- monoclinic HfO2, complex formed by a N-for-O substitution and H at an interstitial site, O sublattice position coordinated by 3 Hf atoms, mean separation 2.08 Å, total spin magnetization 1 μB (charge state +1), 0 μB (charge state 0): DD-r²SCAN (remark: one charge is never the lowest (negative U); the host also self-traps holes; such barriers missed their lab check, and real ones can be far lower) Marcus barrier height for hole trapping at the defect with charge 0 0.02 eV